Crystal	Space group	Theory	ΔHf [eV per atom]
Ca3Mg7Pt4	C2/m	r²SCAN	-0.71
Ti4C2ON	R-3m	r²SCAN	-1.72
Mn15CrO32	C2/m	r2SCAN+U	-1.77
ZrVNi	Imma	r²SCAN	-0.20
KTl3Be2F8	P-3m1	r²SCAN	-2.80
BaCuSnAs2	C2/m	r2SCAN+rVV10	-0.57
Li3NpO4	I4/mmm	r²SCAN	-2.71
MgSnP2O7	P-1	r²SCAN	-2.36